First-principles data

According to SOGGA, YCuAl2 (space group C2/m, No. 12) has a density of states within about 0.4 eV of the Fermi level of 0.532 states/eV per atom. According to DFT (r2SCAN), the W_Rh^0 defect in W3RhB3 (space group Cmcm, No. 63) (simulation box of 42 atoms) has a density of states within about 0.4 eV of the Fermi level of 0.370 states/eV per atom. According to HSE06+D3(BJ), a neutral Te-on-S antisite (site 3 of 3) in Mo3ReS6Te2 (space group Pmm2) (24-atom cell) has a density of states within about 0.4 eV of the Fermi level of 0.171 states/eV per atom. According to r2SCAN+SOC, a neutral As vacancy (next to 3 Ni) in Sr2NiCuAs2 (space group P-6m2) (24-atom cell) (remark: doubtful) has a density of states within about 0.4 eV of the Fermi level of 0.429 states/eV per atom. According to DFT (PBEsol), the Y_Mo defect in β-MoGe2 (space group I4/mmm, No. 139) (1 of 9 replaced) has a density of states within about 0.4 eV of the Fermi level of 0.308 states/eV per atom. At the SG4 level, Rh3Ge2 (space group P-3m1, No. 164) (remark: doubtful) shows a density of states within about 0.4 eV of the Fermi level of 0.320 states/eV per atom. At the DFT (PBEsol) level, the Sn_Sb defect (site 1 of 2) in Pd12InSb3 (space group P4/mmm, No. 123) (1 of 6 replaced) shows a density of states within about 0.4 eV of the Fermi level of 0.394 states/eV per atom. At the DFT (PBEsol) level, HfTi3Au4 (space group Fmm2) shows a density of states within about 0.4 eV of the Fermi level of 0.956 states/eV per atom, a spin polarisation near the Fermi level of 15.17 %, a shear modulus (Hill average) of 50.02 GPa, a Young's modulus (Hill average) of 134.6 GPa, a highest zone-centre vibration of the computed cell of 219.5 cm⁻¹ and a largest spin moment on one atom of 0.761 μB. According to HSEsol, Ba2AuSi (space group R3m) has a density of states within about 0.4 eV of the Fermi level of 0.533 states/eV per atom. According to hybrid DFT (HSE06), the Co_Cu defect in T′-La2CuO4 (space group I4/mmm, No. 139) (1 of 5 replaced) has a density of states within about 0.4 eV of the Fermi level of 0.044 states/eV per atom, a spin polarisation near the Fermi level of -99.90 %, a net spin moment of the cell of 5 μB and a largest spin moment on one atom of 1.913 μB. At the r2SCAN+SOC level, Ta5Mo3 (space group C2/m, No. 12) shows a density of states within about 0.4 eV of the Fermi level of 0.781 states/eV per atom. At the HSE06+D3(BJ) level, the V_S^0 defect (next to 1 Ta and 2 Ti) in TiSnTaS6 (space group Cm, No. 8) (simulation box of 27 atoms) shows a density of states within about 0.4 eV of the Fermi level of 0.258 states/eV per atom. At the hybrid DFT (HSE06) level, C substituting for N in Sc3SnN2 (space group P63/mmc) (1 in 12) shows a density of states within about 0.4 eV of the Fermi level of 0.207 states/eV per atom. At the DFT (r2SCAN) level, Bi substituting for Te (next to 2 Ge, 3 In and 1 Sn) in In2SnGeTe4 (space group P2/m) (6.25% Bi) shows a density of states within about 0.4 eV of the Fermi level of 0.389 states/eV per atom. According to r2SCAN+SOC, the Hf_Zr defect (site 1 of 2) in Zr3Ti2N5 (space group C2/m, No. 12) (1 of 15 replaced) has a density of states within about 0.4 eV of the Fermi level of 0.372 states/eV per atom. According to DFT (PBEsol), the Zr_Hf defect (3-fold site) in Hf5Co2Sb (space group Fmmm, No. 69) (1 of 20 replaced) (remark: doubtful: it relaxed to a cell whose proportions differ from the given one's by over 8%) has a density of states within about 0.4 eV of the Fermi level of 1.071 states/eV per atom.